Calculated properties

gaseous PtF4, 10 Pa in 100 Pa N2 / unimolecular rate theory on CCSD(T)//PBE0-D3(BJ) (remark: the same calculation in ωB97M-V missed its lab check on main-group rates; the program warned about an electronic state; spin-orbit coupling is treated only roughly) / log10 of an upper bound on the total one-step unimolecular decomposition rate in s⁻¹ (100 °C) -21.8 / log10 of an upper bound on the total one-step unimolecular decomposition rate in s⁻¹ (200 °C) -14.3 / log10 of an upper bound on the total one-step unimolecular decomposition rate in s⁻¹ (300 °C) -9.5 / log10 of an upper bound on the total one-step unimolecular decomposition rate in s⁻¹ (400 °C) -6.3 / temperature at which an upper bound on the total one-step unimolecular decomposition rate reaches 0.01 s⁻¹ 610 °C
gaseous CH3C(CH2)CH3, 10 Pa in 100 Pa N2 / unimolecular rate theory on ωB97M-V//PBE0-D3(BJ) (remark: this method missed its lab check on main-group rates; faster routes may be missing) / log10 of an upper bound on the total one-step unimolecular decomposition rate in s⁻¹ (100 °C) -34.8 / log10 of an upper bound on the total one-step unimolecular decomposition rate in s⁻¹ (200 °C) -23.9 / log10 of an upper bound on the total one-step unimolecular decomposition rate in s⁻¹ (300 °C) -16.7 / log10 of an upper bound on the total one-step unimolecular decomposition rate in s⁻¹ (400 °C) -11.6